Calculated properties

compound; symmetry; case; functional; result; experiment
Cu₂ZnSiTe₄; Fmm2, #42; -; B3PW91; calculated band gap 1.38 eV; Cu2ZnSiTe4 (stannite, I-42m): band gap = 1.47 eV (300 K, direct)
FePd₂Cu(110) surface; P4/mmm, #123; 7.7 Å film; DFT-r2SCAN; surface energy 1.78 J/m2; -
Mg₂Y₃In(11-20) surface; P-3m1, #164; 10.6 Å film; DFT-r2SCAN; surface energy 1.07 J/m2; -
V₃AlC₂; P6₃/mmc, #194; neutral interstitial H atom (Hᵢ), 48-atom cell, from the pure elements; DFT-PBEsol; defect formation energy 0.29 eV; -